At the r2SCAN meta-GGA level, Fe₃RuAl₄ (space group I4/mmm, No. 139) shows a bulk modulus of 140 GPa.
According to r2SCAN meta-GGA, MnCoNiAl (space group Pmmm) has a bulk modulus of 177 GPa.
At the r2SCAN meta-GGA level, Ba4Mn2Hf2O11 (space group P42/mmc) shows a bulk modulus of 148 GPa.
According to r2SCAN meta-GGA, Mg₂NbN₃ (space group P3̄m1, No. 164) has a bulk modulus of 140 GPa.